Relaxed structures from a DFT study of these cases:
- an O vacancy with added 2 H near the interface of Si4O5N2 on Si(001)
- an O vacancy near the interface of Si4O5N2 on Si(001)

They can include metastable forms and reference structures, such as a clean host or a free molecule. Learned potentials proposed many of the starting structures, and made any amorphous part.

A periodic cell (H8N22O53Si154, charge +1, net moment 1 μB), relaxed in r2SCAN:
237
Lattice="11.5491 0 0 0 11.5491 0 -0.5436 -0.5228 28.8671" pbc="T T T"
O 10.903 7.318 0.163
O 3.303 11.334 0.324
O 0.393 11.358 0.296
Si 10.299 11.43 0.492
Si 2.191 3.564 0.639
Si 9.292 3.862 0.589
O 5.153 6.035 0.594
Si 4.945 11.263 0.63
Si 4.571 7.545 0.656
Si 5.199 3.296 0.826
Si 9.459 7.461 1.007
Si 2.269 7.597 1.015
Si 1.844 11.359 1.118
Si 9.556 1.798 1.812
O 5.55 8.083 1.843
Si 5.467 5.246 2.041
Si 1.783 5.531 2.014
Si 9.543 9.594 1.959
Si 5.483 1.469 2.136
Si 1.831 1.837 2.225
Si 9.361 5.534 2.242
Si 5.529 9.674 2.291
Si 1.814 9.432 2.378
Si 7.58 1.729 3.265
Si 11.349 1.867 3.409
Si 7.376 5.618 3.43
Si 11.396 5.567 3.426
Si 7.611 9.664 3.394
Si 3.638 5.566 3.503
Si 11.333 9.464 3.511
Si 3.69 1.734 3.627
Si 3.682 9.576 3.742
Si 7.49 3.657 4.738
Si 7.489 7.623 4.711
Si 7.577 -0.055 4.823
Si 11.35 7.507 4.81
Si 11.359 11.457 4.782
Si 3.693 3.693 4.915
Si 11.372 3.71 4.859
Si 3.691 7.52 4.872
Si 3.636 -0.09 5.052
Si 9.402 7.539 6.135
Si 5.651 -0.112 6.227
Si 9.474 -0.099 6.193
Si 1.74 3.689 6.237
Si 5.637 3.678 6.22
Si 9.409 3.706 6.165
Si 1.729 7.541 6.185
Si 5.631 7.565 6.188
Si 1.662 -0.105 6.256
Si 9.414 5.636 7.54
Si 1.704 9.482 7.534
Si 9.441 9.484 7.508
Si 1.719 1.79 7.618
Si 5.622 1.776 7.605
Si 9.451 1.799 7.573
Si 1.74 5.636 7.577
Si 5.643 5.634 7.554
Si 5.61 9.49 7.555
Si 3.674 1.763 8.932
Si 3.693 5.641 8.917
Si 7.529 5.636 8.95
Si 11.349 5.639 8.923
Si 3.641 9.504 8.874
Si 7.536 9.492 8.907
Si 11.353 9.49 8.902
Si 7.538 1.764 8.953
Si 11.359 1.787 8.963
Si -0.179 -0.158 10.311
Si 3.652 -0.163 10.29
Si 7.525 -0.164 10.323
Si -0.179 3.708 10.295
Si 3.681 3.691 10.271
Si 7.525 3.692 10.283
Si -0.175 7.593 10.271
Si 3.656 7.603 10.256
Si 7.529 7.588 10.281
Si 1.761 3.673 11.641
Si 5.602 3.69 11.636
Si 9.441 3.66 11.629
Si 9.463 7.611 11.629
Si 5.58 7.665 11.61
Si 1.753 -0.166 11.691
Si 5.563 -0.164 11.661
Si 9.457 -0.159 11.688
Si 1.744 7.565 11.657
Si 9.492 5.633 12.862
Si 5.545 5.705 12.852
Si 5.564 1.752 13.011
Si 9.44 1.765 13.049
Si 1.758 5.599 12.976
Si 1.735 1.765 13.056
Si 1.798 9.463 13.083
Si 5.606 9.522 13.118
Si 9.452 9.487 13.086
Si 7.524 5.794 14.056
Si -0.203 5.457 14.286
Si 3.7 5.666 14.314
Si -0.197 1.712 14.438
Si 7.483 1.732 14.376
Si 3.669 1.795 14.417
Si -0.147 9.422 14.42
Si 3.699 9.46 14.536
Si 7.554 9.642 14.515
Si 7.318 3.867 15.279
Si -0.071 7.383 15.603
Si 7.492 7.58 15.613
Si 3.63 3.773 15.726
Si -0.19 -0.229 15.813
Si 3.708 -0.098 15.818
Si -0.278 3.607 15.84
Si 3.72 7.471 15.88
Si 7.619 -0.003 16.055
Si 9.048 3.86 16.741
Si 9.472 7.058 16.718
Si 5.616 4.435 16.803
Si 1.748 6.708 16.93
Si 1.721 4.277 17.035
Si 5.747 6.785 16.959
Si 1.727 0.15 17.057
H 1.708 1.649 17.084
Si 5.571 -0.022 17.277
N 9.244 5.457 17.424
Si 9.678 -0.04 17.475
O 8.304 2.775 17.789
O 5.358 10.104 18.144
N 5.648 1.34 18.423
O 6.04 3.953 18.352
H 10.979 7.797 18.388
O 10.228 1.121 18.53
O 1.996 3.682 18.546
O 6.242 6.949 18.524
N 9.97 7.636 18.5
O 9.521 10.199 18.457
Si 6.895 2.594 18.606
Si 9.693 5.913 18.971
Si 1.825 -0.06 19.401
O 3.315 8.707 19.422
O 11.101 5.324 19.457
Si 9.373 8.992 19.511
Si 4.404 9.932 19.46
N 3.555 -0.107 19.588
Si 4.54 1.308 19.791
Si 7.097 7.028 19.894
Si 10.854 1.366 20.028
N 1.034 1.494 19.964
Si 1.936 3.026 20.032
N 7.785 8.632 19.972
O 7.407 2.304 20.103
N 8.475 5.927 20.119
N 1.173 10.043 20.206
O 1.273 7.074 20.475
Si 2.081 8.544 20.514
N 3.491 2.508 20.576
O 5.376 9.643 20.728
O 7.532 -0.333 20.757
Si 0.435 5.664 20.797
O 10.322 9.099 20.847
O 10.533 0.057 20.915
O 10.147 2.561 20.873
O 1.342 4.29 20.97
H 6.121 6.816 20.958
Si 6.969 9.722 21.028
Si 7.053 1.161 21.221
N 5.374 1.131 21.34
Si -0.162 10.293 21.267
Si 9.008 5.651 21.75
H 2.624 8.595 21.873
N 10.75 5.882 22.015
H 2.917 0.499 22.09
Si 3.89 1.595 22.081
O 8.609 4.158 22.221
Si 9.257 2.676 22.255
O 8.024 1.622 22.427
O 8.079 6.716 22.529
O 7.276 9.261 22.556
O 0.423 10.477 22.764
Si 7.207 7.824 23.317
O 5.622 7.435 23.368
O 10.188 2.444 23.546
O 3.96 2.049 23.642
Si 10.966 6.185 23.717
H 1.186 4.673 23.784
O 10.824 7.771 24.061
Si 0.986 10.952 24.242
H 7.067 4.395 24.332
N 0.86 5.476 24.308
O 3.221 8.113 24.349
O 2.509 -0.039 24.379
O 9.63 5.567 24.423
Si 4.697 7.524 24.7
O 0.077 0.629 24.75
Si 3.586 1.06 24.926
N 7.832 7.771 24.907
Si 10.459 1.716 24.968
N 7.103 4.975 25.159
N 0.875 9.517 25.154
Si 8.379 6.104 25.315
Si 10.901 8.782 25.343
O 4.912 0.283 25.428
O 4.591 6.038 25.376
O 9.785 9.946 25.408
O 9.173 0.948 25.581
Si 2.194 8.531 25.558
N 5.376 8.63 25.826
O 10.905 2.867 25.991
Si 1.347 5.572 25.972
Si 7.057 8.848 26.035
N 7.267 10.568 26.019
O 3.029 1.98 26.129
Si 5.729 5.158 26.167
O 1.796 7.104 26.212
Si 8.892 11.039 26.233
O 2.477 4.495 26.395
Si 5.931 -0.067 26.662
O 10.861 7.942 26.715
O 2.963 9.403 26.666
N 5.1 3.687 26.793
N 8.87 6.169 26.935
Si 3.403 3.311 27.017
N 0.007 5.29 27.019
Si 4.457 9.115 27.183
O 6.49 1.313 27.304
Si -0.407 3.659 27.372
O 6.292 6.051 27.411
Si 10.454 6.538 27.429
O 7.463 8.394 27.546
O 9.233 11.035 27.821
Si 6.086 2.769 27.929
Si 7.625 6.807 27.946
N 5.105 10.55 27.889
O 0.733 2.845 28.168
O 4.375 7.897 28.223
O 9.921 3.661 28.397
O 7.452 3.457 28.457
H 1.205 7.325 28.528
N 3.193 3.001 28.729

A periodic cell (H8N22O53Si154), relaxed in r2SCAN:
237
Lattice="11.5491 0 0 0 11.5491 0 -0.5436 -0.5228 28.8671" pbc="T T T"
O 10.9 7.316 0.163
O 3.3 11.332 0.322
O 0.39 11.356 0.295
Si 10.295 11.429 0.493
Si 2.189 3.563 0.637
Si 9.289 3.86 0.589
O 5.148 6.032 0.593
Si 4.942 11.262 0.629
Si 4.568 7.542 0.653
Si 5.195 3.295 0.824
Si 9.456 7.46 1.007
Si 2.267 7.593 1.015
Si 1.84 11.357 1.117
Si 9.553 1.797 1.812
O 5.55 8.081 1.837
Si 5.463 5.245 2.041
Si 1.781 5.527 2.015
Si 9.541 9.593 1.96
Si 5.48 1.468 2.134
Si 1.828 1.836 2.223
Si 9.358 5.533 2.241
Si 5.526 9.671 2.29
Si 1.81 9.429 2.377
Si 7.576 1.727 3.267
Si 11.347 1.864 3.41
Si 7.374 5.615 3.431
Si 11.393 5.564 3.428
Si 7.607 9.661 3.395
Si 3.636 5.563 3.504
Si 11.33 9.461 3.512
Si 3.687 1.732 3.626
Si 3.679 9.571 3.74
Si 7.487 3.654 4.741
Si 7.486 7.62 4.714
Si 7.574 -0.058 4.825
Si 11.347 7.504 4.812
Si 11.357 11.453 4.784
Si 3.69 3.689 4.917
Si 11.369 3.707 4.861
Si 3.688 7.517 4.874
Si 3.632 11.455 5.05
Si 9.399 7.536 6.139
Si 9.472 -0.103 6.195
Si 1.737 3.686 6.24
Si 5.634 3.673 6.223
Si 9.406 3.702 6.169
Si 1.727 7.539 6.189
Si 5.628 7.561 6.191
Si 5.646 11.432 6.226
Si 1.66 -0.109 6.257
Si 9.411 5.633 7.544
Si 1.702 9.479 7.539
Si 9.439 9.481 7.512
Si 1.716 1.785 7.621
Si 5.617 1.768 7.605
Si 9.448 1.793 7.577
Si 1.737 5.632 7.581
Si 5.64 5.63 7.557
Si 5.606 9.487 7.557
Si 3.671 1.759 8.936
Si 3.69 5.638 8.922
Si 11.347 5.636 8.929
Si 3.639 9.501 8.88
Si 7.532 9.489 8.911
Si 11.351 9.487 8.908
Si 7.532 1.752 8.952
Si 11.357 1.783 8.968
Si 7.526 5.63 8.954
Si -0.181 -0.161 10.319
Si 3.65 -0.166 10.298
Si 7.52 -0.17 10.332
Si -0.181 3.703 10.3
Si 3.679 3.687 10.275
Si 7.518 3.678 10.278
Si -0.176 7.589 10.278
Si 3.653 7.6 10.263
Si 7.525 7.585 10.284
Si 1.76 3.672 11.647
Si 5.602 3.686 11.636
Si 9.431 3.651 11.622
Si 9.457 7.605 11.631
Si 5.579 7.658 11.616
Si 1.752 -0.171 11.701
Si 5.559 -0.17 11.675
Si 9.455 -0.165 11.697
Si 1.742 7.56 11.667
Si 9.484 5.621 12.853
Si 5.535 5.696 12.857
Si 5.557 1.754 13.02
Si 1.754 5.593 12.987
Si 1.736 1.764 13.062
Si 9.443 1.763 13.053
Si 1.796 9.46 13.095
Si 5.594 9.512 13.131
Si 9.457 9.478 13.095
Si 7.52 5.795 14.051
Si -0.221 5.462 14.276
Si 3.699 5.678 14.325
Si -0.194 1.721 14.447
Si 7.483 1.739 14.377
Si 3.665 1.812 14.434
Si -0.148 9.382 14.436
Si 7.552 9.628 14.516
Si 3.692 9.428 14.559
Si 7.317 3.875 15.284
Si -0.003 7.339 15.618
Si 7.49 7.57 15.625
Si 3.602 3.797 15.744
Si -0.18 -0.24 15.801
Si 3.71 -0.105 15.811
Si -0.253 3.627 15.844
Si 3.621 7.437 15.914
Si 7.625 -0.005 16.046
Si 9.065 3.864 16.728
Si 9.505 7.06 16.692
Si 5.606 4.447 16.795
Si 5.706 6.804 16.947
Si 1.732 0.153 17.05
H 1.713 1.65 17.082
Si 1.716 4.419 17.055
Si 1.688 6.871 17.212
Si 5.575 -0.019 17.27
N 9.261 5.457 17.415
Si 9.691 -0.04 17.463
O 8.312 2.78 17.78
O 5.374 10.115 18.152
O 6.045 3.963 18.347
N 5.655 1.348 18.414
H 11.022 7.77 18.369
O 10.233 1.121 18.524
O 1.984 3.695 18.534
O 6.234 6.957 18.514
N 9.996 7.635 18.49
O 9.535 10.204 18.45
Si 6.902 2.606 18.592
Si 9.706 5.924 18.958
Si 1.833 -0.06 19.391
O 11.098 5.323 19.479
O 3.348 8.712 19.451
Si 9.397 8.984 19.49
Si 4.42 9.942 19.469
N 3.564 -0.1 19.586
Si 4.545 1.319 19.776
Si 7.103 7.039 19.87
Si 10.864 1.366 20.018
N 1.041 1.496 19.957
Si 1.935 3.038 20.011
N 7.803 8.638 19.957
O 7.412 2.312 20.093
N 8.48 5.937 20.108
N 1.185 10.047 20.205
Si 2.092 8.542 20.512
N 3.494 2.517 20.564
O 1.284 7.073 20.578
O 5.399 9.661 20.735
O 7.549 -0.325 20.756
Si 0.44 5.663 20.809
O 10.33 9.1 20.84
O 10.544 0.06 20.913
O 10.152 2.558 20.869
H 6.139 6.836 20.949
O 1.343 4.284 20.979
Si 6.995 9.726 21.015
Si 7.056 1.169 21.208
N 5.378 1.141 21.33
Si -0.153 10.292 21.254
Si 9.008 5.648 21.732
H 2.639 8.635 21.87
N 10.742 5.871 22.023
H 2.918 0.506 22.082
Si 3.891 1.602 22.062
Si 9.258 2.676 22.244
O 8.608 4.157 22.214
O 8.022 1.627 22.422
O 8.082 6.699 22.541
O 7.299 9.256 22.547
O 0.418 10.473 22.762
Si 7.214 7.823 23.306
O 5.625 7.443 23.366
O 10.183 2.443 23.542
O 3.96 2.049 23.631
Si 10.959 6.178 23.715
H 1.224 4.71 23.76
O 10.814 7.766 24.065
Si 0.982 10.949 24.232
H 7.068 4.4 24.328
N 0.857 5.476 24.31
O 2.505 -0.039 24.376
O 9.636 5.559 24.443
O 3.22 8.109 24.35
Si 4.699 7.526 24.694
O 0.073 0.625 24.751
Si 3.584 1.062 24.912
N 7.83 7.77 24.905
Si 10.456 1.714 24.96
N 7.103 4.973 25.16
N 0.872 9.515 25.151
Si 8.379 6.105 25.314
Si 10.899 8.779 25.341
O 4.908 0.284 25.425
O 4.594 6.039 25.371
O 9.783 9.944 25.412
O 9.171 0.947 25.581
Si 2.191 8.529 25.556
N 5.374 8.631 25.825
O 10.902 2.863 25.989
Si 1.344 5.572 25.97
Si 7.055 8.847 26.03
N 7.263 10.568 26.018
O 3.029 1.984 26.119
Si 5.729 5.159 26.164
O 1.795 7.103 26.217
Si 8.889 11.038 26.232
O 2.476 4.498 26.398
Si 5.925 -0.067 26.658
O 10.86 7.943 26.718
O 2.96 9.403 26.664
N 5.098 3.688 26.792
N 8.865 6.171 26.937
Si 3.401 3.31 27.012
N 0.003 5.289 27.018
Si 4.454 9.114 27.18
O 6.484 1.312 27.301
Si -0.411 3.657 27.368
O 6.289 6.051 27.411
Si 10.45 6.538 27.428
O 7.457 8.395 27.544
O 9.227 11.035 27.822
Si 6.082 2.769 27.928
Si 7.621 6.809 27.946
N 5.101 10.549 27.887
O 0.73 2.845 28.164
O 4.37 7.894 28.219
O 9.918 3.657 28.394
O 7.45 3.453 28.455
H 1.204 7.318 28.527
N 3.19 2.997 28.724

A periodic cell (H8N22O53Si154, charge +1, net moment 1 μB), relaxed in HSE06:
237
Lattice="11.5491 0 0 0 11.5491 0 -0.5436 -0.5228 28.8671" pbc="T T T"
O 10.903 7.305 0.162
O 3.297 11.329 0.343
O 0.386 11.36 0.323
Si 10.295 11.429 0.515
Si 9.291 3.849 0.594
O 5.153 6.041 0.615
Si 4.936 11.259 0.637
Si 2.191 3.57 0.651
Si 4.571 7.547 0.68
Si 5.183 3.304 0.832
Si 9.463 7.457 1.003
Si 2.27 7.591 1.041
Si 1.839 11.359 1.134
Si 9.559 1.796 1.831
O 5.548 8.085 1.865
Si 1.789 5.527 2.038
Si 9.547 9.587 1.971
Si 5.476 1.472 2.138
Si 5.462 5.248 2.056
Si 1.835 1.839 2.235
Si 9.364 5.53 2.242
Si 5.526 9.675 2.305
Si 1.811 9.432 2.394
Si 7.576 1.728 3.271
Si 11.353 1.868 3.421
Si 7.38 5.613 3.436
Si 11.395 5.564 3.436
Si 7.612 9.662 3.4
Si 3.64 5.567 3.52
Si 11.331 9.461 3.525
Si 3.692 1.734 3.637
Si 3.681 9.577 3.754
Si 7.491 3.653 4.744
Si 7.491 7.62 4.715
Si 7.578 -0.056 4.828
Si 11.35 7.503 4.819
Si 11.36 11.456 4.79
Si 3.696 3.692 4.926
Si 11.373 3.71 4.869
Si 3.692 7.521 4.883
Si 3.637 -0.089 5.062
Si 9.402 7.537 6.14
Si 5.654 -0.114 6.231
Si 9.475 -0.099 6.197
Si 1.742 3.689 6.244
Si 5.641 3.676 6.227
Si 9.409 3.704 6.17
Si 1.729 7.54 6.192
Si 5.634 7.564 6.193
Si 1.662 -0.105 6.261
Si 9.414 5.635 7.543
Si 1.706 9.481 7.537
Si 9.443 9.483 7.509
Si 1.72 1.789 7.621
Si 5.625 1.773 7.608
Si 9.452 1.797 7.577
Si 1.742 5.635 7.582
Si 5.645 5.633 7.557
Si 5.613 9.489 7.557
Si 3.676 1.761 8.932
Si 3.696 5.64 8.919
Si 11.35 5.639 8.925
Si 3.644 9.503 8.874
Si 7.538 9.492 8.908
Si 11.355 9.491 8.903
Si 7.54 1.761 8.955
Si 11.361 1.786 8.965
Si 7.531 5.635 8.952
Si -0.177 -0.159 10.311
Si 3.655 -0.164 10.289
Si 7.527 -0.166 10.323
Si -0.176 3.708 10.294
Si 3.684 3.689 10.269
Si 7.527 3.689 10.28
Si -0.173 7.593 10.27
Si 3.658 7.603 10.255
Si 7.532 7.588 10.281
Si 1.765 3.674 11.638
Si 5.604 3.686 11.63
Si 9.443 3.658 11.623
Si 9.466 7.613 11.626
Si 5.582 7.666 11.607
Si 1.756 -0.167 11.689
Si 5.567 -0.167 11.659
Si 9.46 -0.159 11.686
Si 1.745 7.565 11.654
Si 5.546 5.701 12.841
Si 9.495 5.631 12.852
Si 1.738 1.766 13.05
Si 5.568 1.752 13.005
Si 9.443 1.765 13.043
Si 1.762 5.6 12.971
Si 1.8 9.463 13.08
Si 5.609 9.521 13.115
Si 9.454 9.487 13.084
Si 7.525 5.794 14.039
Si -0.201 5.456 14.275
Si 3.706 5.664 14.306
Si -0.194 1.713 14.43
Si 7.487 1.733 14.368
Si 3.672 1.794 14.408
Si -0.146 9.423 14.415
Si 3.701 9.459 14.531
Si 7.556 9.644 14.511
Si 7.323 3.872 15.267
Si -0.071 7.38 15.589
Si 7.496 7.573 15.595
Si 3.634 3.773 15.714
Si -0.188 -0.224 15.806
Si 3.706 -0.096 15.81
Si -0.277 3.61 15.828
Si 3.731 7.466 15.868
Si 7.619 0.003 16.047
Si 9.049 3.863 16.733
Si 9.473 7.051 16.706
Si 5.62 4.435 16.785
Si 1.754 6.697 16.902
Si 5.758 6.782 16.948
Si 1.728 0.165 17.047
Si 1.724 4.271 17.019
H 1.709 1.665 17.055
Si 5.566 -0.012 17.27
N 9.253 5.455 17.423
Si 9.677 -0.033 17.466
O 8.298 2.772 17.767
O 5.356 10.118 18.136
O 6.039 3.95 18.332
N 5.641 1.349 18.411
H 10.966 7.804 18.361
O 9.513 10.204 18.437
O 10.226 1.118 18.529
O 1.99 3.686 18.534
O 6.265 6.953 18.508
N 9.959 7.645 18.474
Si 6.892 2.594 18.589
Si 9.695 5.929 18.966
Si 1.828 -0.049 19.393
O 3.322 8.72 19.414
O 11.104 5.356 19.459
Si 9.372 9.002 19.494
Si 4.406 9.947 19.452
N 3.557 -0.095 19.575
Si 4.538 1.321 19.78
Si 7.105 7.042 19.886
Si 10.857 1.362 20.024
N 1.035 1.501 19.951
Si 1.932 3.036 20.02
N 7.788 8.646 19.968
O 7.407 2.3 20.082
N 8.483 5.948 20.118
N 1.188 10.05 20.198
O 1.288 7.085 20.479
Si 2.096 8.554 20.509
N 3.485 2.514 20.567
O 5.378 9.656 20.716
O 7.529 -0.327 20.774
Si 0.441 5.684 20.796
O 10.336 9.103 20.815
O 10.55 0.053 20.909
O 10.15 2.545 20.882
H 6.12 6.831 20.944
O 1.34 4.303 20.955
Si 6.967 9.728 21.027
Si 7.047 1.173 21.21
N 5.369 1.148 21.323
Si -0.148 10.29 21.255
Si 9.015 5.664 21.748
H 2.645 8.603 21.867
N 10.755 5.903 22.015
H 2.917 0.5 22.076
Si 3.887 1.599 22.069
O 8.629 4.166 22.205
Si 9.254 2.678 22.256
O 8.006 1.645 22.417
O 8.067 6.715 22.526
O 7.263 9.254 22.551
O 0.432 10.457 22.754
Si 7.194 7.821 23.314
O 5.611 7.435 23.372
O 3.964 2.041 23.631
O 10.161 2.436 23.559
Si 10.96 6.192 23.72
H 1.182 4.684 23.776
O 10.818 7.772 24.079
Si 0.984 10.944 24.232
H 7.07 4.389 24.344
N 0.848 5.474 24.31
O 2.498 -0.027 24.37
O 9.618 5.576 24.409
O 3.219 8.103 24.358
O 0.059 0.611 24.726
Si 4.696 7.52 24.709
Si 3.585 1.06 24.918
N 7.816 7.771 24.904
Si 10.451 1.7 24.972
N 7.104 4.975 25.164
N 0.877 9.513 25.152
Si 8.374 6.111 25.309
O 4.9 0.271 25.429
O 4.601 6.036 25.383
Si 10.905 8.779 25.36
O 9.78 9.931 25.447
O 9.177 0.932 25.602
Si 2.191 8.519 25.564
N 5.369 8.626 25.837
O 10.919 2.84 25.998
Si 1.338 5.563 25.971
Si 7.048 8.846 26.039
N 7.259 10.565 26.035
O 3.041 1.988 26.12
Si 5.736 5.158 26.175
O 1.789 7.092 26.211
Si 8.886 11.029 26.26
O 2.471 4.49 26.391
Si 5.914 -0.073 26.667
O 10.88 7.933 26.727
O 2.956 9.382 26.677
N 5.099 3.691 26.803
N 8.874 6.18 26.926
Si 3.403 3.313 27.017
N -0.002 5.276 27.015
Si 4.45 9.106 27.196
O 6.459 1.308 27.308
Si -0.415 3.645 27.374
O 6.303 6.044 27.42
Si 10.457 6.532 27.429
O 7.459 8.389 27.544
O 9.22 11.031 27.848
Si 6.071 2.764 27.94
Si 7.633 6.808 27.941
N 5.091 10.545 27.896
O 0.717 2.852 28.195
O 4.372 7.901 28.248
O 9.898 3.642 28.378
O 7.438 3.428 28.486
H 1.211 7.3 28.55
N 3.184 3.008 28.728
